formula  experimental value  method  remark  result
Zn0.1875Cd0.8125Se0.75Te0.25/Hg0.25Mg0.75Se on ZnTe(110)  -  HSE06+SOC  -  conduction band offset of Hg₀.₂₅Mg₀.₇₅Se with respect to Zn₀.₁₈₇₅Cd₀.₈₁₂₅Se₀.₇₅Te₀.₂₅ 0.133 eV; valence band offset of Zn₀.₁₈₇₅Cd₀.₈₁₂₅Se₀.₇₅Te₀.₂₅ with respect to Hg₀.₂₅Mg₀.₇₅Se 0.647 eV; computed energy gap of Zn₀.₁₈₇₅Cd₀.₈₁₂₅Se₀.₇₅Te₀.₂₅ 1.263 eV; computed energy gap of Hg₀.₂₅Mg₀.₇₅Se 2.043 eV
MgSe₁₋ₓTeₓ (x = 0.6875)/ZnₓMg₁₋ₓTe (x = 0.375) heterojunction, (001) orientation, at the in-plane lattice constant of Zn₀.₃₇₅Mg₀.₆₂₅Te  -  HSE06+SOC  -  conduction band offset of Zn₀.₃₇₅Mg₀.₆₂₅Te with respect to MgSe₀.₃₁₂₅Te₀.₆₈₇₅ 0.074 eV; valence band offset of MgSe₀.₃₁₂₅Te₀.₆₈₇₅ with respect to Zn₀.₃₇₅Mg₀.₆₂₅Te -0.370 eV; computed energy gap of MgSe₀.₃₁₂₅Te₀.₆₈₇₅ 2.786 eV; computed energy gap of Zn₀.₃₇₅Mg₀.₆₂₅Te 2.490 eV
AlₓGa₁₋ₓAs (x = 0.1875)/GaAs heterojunction, (001) orientation, at the in-plane lattice constant of Al₀.₁₈₇₅Ga₀.₈₁₂₅As  -  HSE06+SOC  -  conduction band offset of GaAs with respect to Al₀.₁₈₇₅Ga₀.₈₁₂₅As -0.119 eV; valence band offset of Al₀.₁₈₇₅Ga₀.₈₁₂₅As with respect to GaAs -0.115 eV; computed energy gap of Al₀.₁₈₇₅Ga₀.₈₁₂₅As 1.532 eV; computed energy gap of GaAs 1.297 eV
InP/In0.5625Al0.1875Ga0.25As on InP(001)  -  HSE06+SOC  -  conduction band offset of In₀.₅₆₂₅Al₀.₁₈₇₅Ga₀.₂₅As with respect to InP -0.151 eV; valence band offset of InP with respect to In₀.₅₆₂₅Al₀.₁₈₇₅Ga₀.₂₅As -0.351 eV; computed energy gap of InP 1.384 eV; computed energy gap of In₀.₅₆₂₅Al₀.₁₈₇₅Ga₀.₂₅As 0.882 eV
β-Al0.5In0.5GaO3/β-Ga2O3 on β-Al0.5In0.5GaO3(010)  -  a dielectric-dependent hybrid+SOC  -  conduction band offset of β-Ga₂O₃ with respect to β-Al₀.₅In₀.₅GaO₃ -0.020 eV; computed energy gap of β-Al₀.₅In₀.₅GaO₃ 4.685 eV; computed energy gap of β-Ga₂O₃ 4.796 eV
HgₓMg₁₋ₓTe (x = 0.6875)/HgₓCd₁₋ₓTe (x = 0.1875) heterojunction, (001) orientation, at the in-plane lattice constant of CdTe  -  HSE06+SOC  -  conduction band offset of Hg₀.₁₈₇₅Cd₀.₈₁₂₅Te with respect to Hg₀.₆₈₇₅Mg₀.₃₁₂₅Te 0.328 eV; valence band offset of Hg₀.₆₈₇₅Mg₀.₃₁₂₅Te with respect to Hg₀.₁₈₇₅Cd₀.₈₁₂₅Te 0.067 eV; computed energy gap of Hg₀.₆₈₇₅Mg₀.₃₁₂₅Te 0.524 eV; computed energy gap of Hg₀.₁₈₇₅Cd₀.₈₁₂₅Te 0.919 eV
AlAs₁₋ₓPₓ (x = 0.9375)/GaP heterojunction, (001) orientation, at the in-plane lattice constant of GaP  -  HSE06+SOC  -  conduction band offset of GaP with respect to AlAs₀.₀₆₂₅P₀.₉₃₇₅ 0.614 eV; valence band offset of AlAs₀.₀₆₂₅P₀.₉₃₇₅ with respect to GaP -0.531 eV; computed energy gap of AlAs₀.₀₆₂₅P₀.₉₃₇₅ 2.135 eV; computed energy gap of GaP 2.218 eV
ZnₓCd₁₋ₓSe (x = 0.875)/HgₓZn₁₋ₓSe (x = 0.125) heterojunction, (001) orientation, at the in-plane lattice constant of ZnSe  -  HSE06+SOC  -  conduction band offset of Hg₀.₁₂₅Zn₀.₈₇₅Se with respect to Zn₀.₈₇₅Cd₀.₁₂₅Se -0.185 eV; valence band offset of Zn₀.₈₇₅Cd₀.₁₂₅Se with respect to Hg₀.₁₂₅Zn₀.₈₇₅Se -0.107 eV; computed energy gap of Zn₀.₈₇₅Cd₀.₁₂₅Se 2.139 eV; computed energy gap of Hg₀.₁₂₅Zn₀.₈₇₅Se 1.847 eV
Ba0.5Pb0.5Zr0.25Ti0.75O3/Sr0.5Ca0.5Sn0.75Ge0.25O3 on SrTiO3(001)  -  a dielectric-dependent hybrid+SOC  this method failed a lab check: barrier for electrons  conduction band offset of Sr₀.₅Ca₀.₅Sn₀.₇₅Ge₀.₂₅O₃ with respect to Ba₀.₅Pb₀.₅Zr₀.₂₅Ti₀.₇₅O₃ 0.586 eV
In₀.₄₃₇₅Al₀.₁₂₅Ga₀.₄₃₇₅As/InP heterojunction, (001) orientation, at the in-plane lattice constant of InP  -  HSE06+SOC  -  conduction band offset of InP with respect to In₀.₄₃₇₅Al₀.₁₂₅Ga₀.₄₃₇₅As 0.141 eV; valence band offset of In₀.₄₃₇₅Al₀.₁₂₅Ga₀.₄₃₇₅As with respect to InP 0.406 eV; computed energy gap of In₀.₄₃₇₅Al₀.₁₂₅Ga₀.₄₃₇₅As 0.837 eV; computed energy gap of InP 1.384 eV
Ge/Si₀.₂₁₈₇₅Ge₀.₆₈₇₅Sn₀.₀₉₃₇₅ heterojunction, (110) orientation, at the in-plane lattice constant of Ge  -  HSE06+SOC  -  conduction band offset of Si₀.₂₁₈₇₅Ge₀.₆₈₇₅Sn₀.₀₉₃₇₅ with respect to Ge 0.007 eV; valence band offset of Ge with respect to Si₀.₂₁₈₇₅Ge₀.₆₈₇₅Sn₀.₀₉₃₇₅ -0.009 eV; computed energy gap of Ge 0.716 eV; computed energy gap of Si₀.₂₁₈₇₅Ge₀.₆₈₇₅Sn₀.₀₉₃₇₅ 0.714 eV
ZnTe/CdS₁₋ₓSeₓ (x = 0.25) heterojunction, (001) orientation, at the in-plane lattice constant of ZnTe  -  HSE06+SOC  -  conduction band offset of CdS₀.₇₅Se₀.₂₅ with respect to ZnTe -1.274 eV; valence band offset of ZnTe with respect to CdS₀.₇₅Se₀.₂₅ 1.025 eV; computed energy gap of ZnTe 1.989 eV; computed energy gap of CdS₀.₇₅Se₀.₂₅ 1.740 eV
Ge/InₓGa₁₋ₓAs (x = 0.25) heterojunction, (110) orientation, at the in-plane lattice constant of GaAs  -  HSE06+SOC  this method failed a lab check: barrier for electrons  conduction band offset of In₀.₂₅Ga₀.₇₅As with respect to Ge -0.166 eV
Al0.6875Ga0.3125As/Al0.25Ga0.75As on GaAs(001)  -  HSE06+SOC  -  conduction band offset of Al₀.₂₅Ga₀.₇₅As with respect to Al₀.₆₈₇₅Ga₀.₃₁₂₅As -0.078 eV; valence band offset of Al₀.₆₈₇₅Ga₀.₃₁₂₅As with respect to Al₀.₂₅Ga₀.₇₅As -0.253 eV; computed energy gap of Al₀.₆₈₇₅Ga₀.₃₁₂₅As 1.954 eV; computed energy gap of Al₀.₂₅Ga₀.₇₅As 1.623 eV
Si/Si₁₋ₓGeₓ (x = 0.25) heterojunction, (110) orientation, at the in-plane lattice constant of Si₀.₇₅Ge₀.₂₅  the interface of Si with Si0.75Ge0.25: conduction band offset = 0 eV (in size, film, strained, on unstrained Si (y = 0), error 60 meV, in situ x-ray photoemission), valence band offset = 180 meV (Si0.75Ge0.25's edge is the higher, film, strained, on unstrained Si (y = 0), error 60 meV, in situ x-ray photoemission)  HSE06+SOC  -  conduction band offset of Si₀.₇₅Ge₀.₂₅ with respect to Si 0.134 eV; valence band offset of Si with respect to Si₀.₇₅Ge₀.₂₅ -0.152 eV; computed energy gap of Si 1.052 eV; computed energy gap of Si₀.₇₅Ge₀.₂₅ 1.035 eV
LaScₓIn₁₋ₓO₃ (x = 0.5)/LaScO₃ heterojunction, (001) orientation, at the in-plane lattice constant of SrSn₀.₇₅Ti₀.₂₅O₃  -  a dielectric-dependent hybrid+SOC  this method failed a lab check: barrier for electrons  conduction band offset of LaScO₃ with respect to LaSc₀.₅In₀.₅O₃ -0.409 eV
In0.5625Ga0.4375P/InP on InP(001)  -  HSE06+SOC  -  conduction band offset of InP with respect to In₀.₅₆₂₅Ga₀.₄₃₇₅P -0.159 eV; valence band offset of In₀.₅₆₂₅Ga₀.₄₃₇₅P with respect to InP 0.183 eV; computed energy gap of In₀.₅₆₂₅Ga₀.₄₃₇₅P 1.360 eV; computed energy gap of InP 1.384 eV
β-Al₀.₅In₀.₂₅Ga₁.₂₅O₃/β-(AlₓGa₁₋ₓ)₂O₃ (x = 0.375) heterojunction, (010) orientation, at the in-plane lattice constant of β-Ga₂O₃  -  a dielectric-dependent hybrid+SOC  -  conduction band offset of β-Al₀.₇₅Ga₁.₂₅O₃ with respect to β-Al₀.₅In₀.₂₅Ga₁.₂₅O₃ 0.542 eV; computed energy gap of β-Al₀.₅In₀.₂₅Ga₁.₂₅O₃ 5.172 eV; computed energy gap of β-Al₀.₇₅Ga₁.₂₅O₃ 5.781 eV
GaAs0.3125P0.6875/In0.4375Al0.125Ga0.4375P on In0.4375Ga0.5625P(001)  -  HSE06+SOC  -  conduction band offset of In₀.₄₃₇₅Al₀.₁₂₅Ga₀.₄₃₇₅P with respect to GaAs₀.₃₁₂₅P₀.₆₈₇₅ 0.120 eV; valence band offset of GaAs₀.₃₁₂₅P₀.₆₈₇₅ with respect to In₀.₄₃₇₅Al₀.₁₂₅Ga₀.₄₃₇₅P 0.332 eV; computed energy gap of GaAs₀.₃₁₂₅P₀.₆₈₇₅ 1.712 eV; computed energy gap of In₀.₄₃₇₅Al₀.₁₂₅Ga₀.₄₃₇₅P 2.165 eV
In₀.₆₂₅Al₀.₃₇₅As₀.₆₈₇₅P₀.₃₁₂₅/InₓGa₁₋ₓP (x = 0.8125) heterojunction, (001) orientation, at the in-plane lattice constant of InP  -  HSE06+SOC  -  conduction band offset of In₀.₈₁₂₅Ga₀.₁₈₇₅P with respect to In₀.₆₂₅Al₀.₃₇₅As₀.₆₈₇₅P₀.₃₁₂₅ -0.120 eV; valence band offset of In₀.₆₂₅Al₀.₃₇₅As₀.₆₈₇₅P₀.₃₁₂₅ with respect to In₀.₈₁₂₅Ga₀.₁₈₇₅P 0.083 eV; computed energy gap of In₀.₆₂₅Al₀.₃₇₅As₀.₆₈₇₅P₀.₃₁₂₅ 1.405 eV; computed energy gap of In₀.₈₁₂₅Ga₀.₁₈₇₅P 1.368 eV
AlₓGa₁₋ₓN (x = 0.5625)/AlₓGa₁₋ₓN (x = 0.6875) heterojunction, (0001) orientation, at the in-plane lattice constant of GaN  -  HSE06+SOC  -  conduction band offset of Al₀.₆₈₇₅Ga₀.₃₁₂₅N with respect to Al₀.₅₆₂₅Ga₀.₄₃₇₅N 0.191 eV; computed energy gap of Al₀.₅₆₂₅Ga₀.₄₃₇₅N 4.217 eV; computed energy gap of Al₀.₆₈₇₅Ga₀.₃₁₂₅N 4.447 eV
Si₁₋ₓGeₓ (x = 0.625)/Si₁₋ₓGeₓ (x = 0.5) heterojunction, (001) orientation, at the in-plane lattice constant of Si₀.₅Ge₀.₅  -  HSE06+SOC  -  conduction band offset of Si₀.₅Ge₀.₅ with respect to Si₀.₃₇₅Ge₀.₆₂₅ -0.102 eV; valence band offset of Si₀.₃₇₅Ge₀.₆₂₅ with respect to Si₀.₅Ge₀.₅ 0.134 eV; computed energy gap of Si₀.₃₇₅Ge₀.₆₂₅ 0.936 eV; computed energy gap of Si₀.₅Ge₀.₅ 0.968 eV
GaP₁₋ₓSbₓ (x = 0.25)/Al₀.₆₈₇₅Ga₀.₃₁₂₅As₀.₅₆₂₅P₀.₄₃₇₅ heterojunction, (001) orientation, at the in-plane lattice constant of GaAs  -  HSE06+SOC  -  conduction band offset of Al₀.₆₈₇₅Ga₀.₃₁₂₅As₀.₅₆₂₅P₀.₄₃₇₅ with respect to GaP₀.₇₅Sb₀.₂₅ -0.196 eV; valence band offset of GaP₀.₇₅Sb₀.₂₅ with respect to Al₀.₆₈₇₅Ga₀.₃₁₂₅As₀.₅₆₂₅P₀.₄₃₇₅ 0.615 eV; computed energy gap of GaP₀.₇₅Sb₀.₂₅ 1.469 eV; computed energy gap of Al₀.₆₈₇₅Ga₀.₃₁₂₅As₀.₅₆₂₅P₀.₄₃₇₅ 1.888 eV
In₀.₁₈₇₅Ga₀.₈₁₂₅As₀.₉₃₇₅P₀.₀₆₂₅/In₀.₁₂₅Al₀.₃₇₅Ga₀.₅As heterojunction, (001) orientation, at the in-plane lattice constant of GaAs  -  HSE06+SOC  -  conduction band offset of In₀.₁₂₅Al₀.₃₇₅Ga₀.₅As with respect to In₀.₁₈₇₅Ga₀.₈₁₂₅As₀.₉₃₇₅P₀.₀₆₂₅ 0.393 eV; valence band offset of In₀.₁₈₇₅Ga₀.₈₁₂₅As₀.₉₃₇₅P₀.₀₆₂₅ with respect to In₀.₁₂₅Al₀.₃₇₅Ga₀.₅As 0.178 eV; computed energy gap of In₀.₁₈₇₅Ga₀.₈₁₂₅As₀.₉₃₇₅P₀.₀₆₂₅ 1.110 eV; computed energy gap of In₀.₁₂₅Al₀.₃₇₅Ga₀.₅As 1.681 eV